First-principles data

wurtzite GaN (P6₃mc), H–vacancy complex (Hᵢ–Vac_{Ga}), charge -1, spin 1/2, about C1 symmetry, nucleus: Ga with 4 N at 1.93 to 1.95 Å, 1.93 Å from the atom with the most spin by r²SCAN on HSE06 geometries (remark: the isotropic part lacks core polarization; in a test radical the isotropic part was over 25% off the all-electron value) → A_iso(⁶⁹Ga) -103 MHz, dipolar hyperfine coupling T(⁶⁹Ga) (A∥ = A_iso + 2T) 0.85 MHz
beta-Ga2O3 (C2/m), As on O's site, charge 0, spin 1/2, on the O site with 3 Ga at a mean 1.91 Å, about Cs symmetry, nucleus: Ga with 5 O at 1.94 to 2.17 Å and 1 As at 2.34 Å, 2.34 Å from the atom with the most spin, mean of 2 alike by r²SCAN on HSE06 geometries (remark: this charge is never the stable one; the isotropic part lacks core polarization; in a test radical the isotropic part was over 25% off the all-electron value) → A_iso(⁶⁹Ga) 79.6 MHz, dipolar hyperfine coupling T(⁶⁹Ga) (A∥ = A_iso + 2T) 7.15 MHz
InGaZnO₄ (P2/m), F–Sn complex (Fᵢ–Sn_{Ga}), Ga and Zn ordered in rows, charge +1, spin 1/2, about Cs symmetry, nucleus: Ga with 4 O at 1.81 to 1.86 Å, 1.81 Å from the atom with the most spin by r²SCAN on HSE06 geometries (remark: the isotropic part lacks core polarization; in a test radical the isotropic part was over 25% off the all-electron value) → A_iso(⁶⁹Ga) -68.1 MHz, dipolar hyperfine coupling T(⁶⁹Ga) (A∥ = A_iso + 2T) 1.02 MHz